Q: What does r2SCAN+rVV10 give for surface-fluorinated rutile-type SnO2(110) with initial F densities of 4.7 nm⁻² (terminal) and 4.7 nm⁻² (bridging), after HF adsorption to 4.7 nm⁻² (1.29 nm² slab cell) (remark: a rebuilt layer, which a real surface needn't reach; from a provisional projection; sensitive to the slab's thickness)?
A: The mean ICOHP of the intact O–Sn back bonds before modification, for surface O bonded to 1 H of the added atoms is -4.96 eV and the final-state average ICOHP of the unbroken back bonds to Sn of surface O atoms having 1 added H neighbors is -4.58 eV.